Computed values

ZrCl4 adsorbed on clean Si(100)-(2×2), primitive cell, buckled dimers, coverage 0.85 × 10¹⁴ cm⁻², molecular state by HSE06-D3//r2SCAN+rVV10 (remark: the same calculation in r2SCAN+rVV10 missed its lab check; partly dissociated, with a bond stretched by over 18%; at best metastable, as a reacted form is lower in r2SCAN+rVV10) → adsorption energy, defined as E(adsorbate/surface) − E(surface) − E(free adsorbate) -1.94 eV
MoOCl4 adsorbate on the (101) surface of α-cristobalite SiO2 bearing 2.4 Me3SiO– and 2.4 OH groups per nm², coverage 0.61 × 10¹⁴ cm⁻², molecular state by RPA+rSE@PBEsol//r2SCAN+rVV10 (remark: not checked against measurements; one of several forms of this termination) → adsorption energy, defined as E(adsorbate/surface) − E(surface) − E(free adsorbate) -0.61 eV
atomic H on bare alpha-Al2O3(0001), at an adsorbate coverage of 0.73 per square nanometre by ωB97M-V//r2SCAN+rVV10 (remark: not checked against measurements) → adsorption energy, defined as E(adsorbate/surface) − E(surface) − E(free adsorbate) -0.97 eV, E_ad referenced to 0.5 H2 1.39 eV
CF2 adsorbed on chlorinated monoclinic HfO2(-111), with 2.3 terminal Cl and 6.9 bridging Cl per nm², coverage 0.76 per nm², intact by HSE06-D3//r2SCAN+rVV10 (remark: not checked against measurements; at best metastable, as a reacted form is lower in r2SCAN+rVV10) → adsorption energy, defined as E(adsorbate/surface) − E(surface) − E(free adsorbate) -0.30 eV
SiHF3 adsorbed on Mo(111) by r2SCAN+rVV10//rev-vdW-DF2 (remark: the same calculation in rev-vdW-DF2 missed its lab check; some starts fell apart, so it may be short-lived) → energy of adsorption (negative = exothermic) -0.50 eV, energy of formation from HF(g), SiH4(g) and H2(g) -4.65 eV